{"compound": "elementary step HCl* → Cl* + H* on the Si-terminated NiSi2(111) surface bearing 9.5 pre-adsorbed Cl per nm²", "system": "cell cross-section 1.15 nm^2", "method": "rev-vdW-DF2", "remark": "the surface itself rearranges; the layer rearranges into a higher form than its reference, and a lower one may exist", "length of the breaking Cl-H bond in the transition state [Å]": 1.48, "magnitude of the imaginary vibrational wavenumber at the saddle point, slab kept rigid [1/cm]": 719, "net atomic Bader charges summed over the adsorbate in the transition state [e]": -0.15, "zero-point vibrational energy correction to the forward reaction barrier [eV]": -0.08}
{"compound": "a shorted capacitor of polar (Pca21) Hf0.5Zr0.5O2 (001) between Ti-ended TiN(111) electrodes", "system": "8 cation planes thick, ordered alloy, rock-salt TiN strained to fit the film, abrupt single-domain model, polarization counted from cubic fluorite, with Ta in place of the metal of the electrode's first plane at its top interface, polarized away from the top interface", "method": "r²SCAN+rVV10", "remark": "the same calculation in HSE06 missed its lab check; the film became distorted at an interface", "electron barrier Φ_e at the interface with negative bound polarization charge [eV]": 0.98, "Φ_n (P pointing toward the interface) [eV]": 0.39, "Φ_p (P pointing away from the interface) [eV]": 3.60, "hole barrier height for polarization directed toward the interface [eV]": 4.19}
{"compound": "gaseous AlH(vinyl)", "system": "name: hydrido(vinyl)aluminium", "method": "binary-encounter-Bethe (BEB) theory on G0W0 levels//ωB97X-D3(BJ)", "remark": "not checked against measurements", "electron-impact ionization rate constant (Maxwellian EEDF, T_e = 2 eV) [m³/s]": 6.1e-16, "electron-impact ionization rate constant (Maxwellian EEDF, T_e = 3 eV) [m³/s]": 3.7e-15, "electron-impact ionization rate constant (Maxwellian EEDF, T_e = 5 eV) [m³/s]": 1.9e-14, "electron-impact ionization rate constant (Maxwellian EEDF, T_e = 10 eV) [m³/s]": 8.1e-14}
{"compound": "an O vacancy near the interface of SiO2 on Si0.75Ge0.25(001) strained to Si", "system": "4.2 Å into the amorphous SiO2 from interface 1, at a site bonded to 2 Si, Fermi level at the VBM of Si0.75Ge0.25, against O2 molecules", "method": "HISS", "remark": "one site in one model; not checked against measurements", "ΔE_f, charge state 0 [eV]": 5.80}
{"compound": "Hf0.5Zr0.5O2:(Zn,W) in the polar Pca2₁ phase, on 3.12% and 3.12% of cation sites respectively", "system": "zero external stress, random alloy modelled by one Hf15Zr15ZnWO64 SQS", "method": "GGA-PBEsol", "mean static dielectric constant at fixed strain": 25.3, "static dielectric constant for E ∥ a (long axis), clamped cell": 22.2, "clamped static relative permittivity along b": 27.8, "clamped static relative permittivity along the polar axis c": 26.0}
{"compound": "h-BN", "space_group": "P6_3/mmc, #194", "system": "complex of substitutional C on the B site and a vacant B site, at the measured lattice, charge 0, spin 1, about Cs symmetry, nucleus: N with 3 B at 1.44 to 1.46 Å, 2.39 Å from the atom with the most spin", "method": "DD-PBE0 on HSE06 geometries", "remark": "not fully relaxed; the sign means little, as η is near 1", "¹⁴N nuclear quadrupole coupling constant [MHz]": 0.35}
{"compound": "monoclinic HfO2", "space_group": "P2_1/c, #14", "system": "complex of substitutional Si on the Hf site and an interstitial Li atom, charge 0, spin 1/2, about C1 symmetry, nucleus: O with 1 Si at 1.64 Å and 2 Hf at 2.10 to 2.19 Å, 1.64 Å from the atom with the most spin", "method": "HSE", "remark": "this charge is never the stable one", "smallest-magnitude principal value of the ¹⁷O hyperfine tensor [MHz]": -46.0, "intermediate-magnitude principal value of the ¹⁷O hyperfine tensor [MHz]": -47.3, "oxygen-17 hyperfine interaction tensor eigenvalue farthest from zero [MHz]": -74.1, "core-polarisation term of the isotropic ¹⁷O HFCC [MHz]": 6.01}
{"compound": "amorphous In-Ga-Zn-O (In:Ga:Zn = 3:2:1)", "system": "Ga atom (bonded to 4 O at 1.84 to 1.96 Å), quenched, defect-free, sample ID 6", "method": "r²SCAN", "remark": "such values missed their lab check; a learned potential made the glass", "C_Q(⁷¹Ga) [MHz]": -21.2, "η (EFG)": 0.82}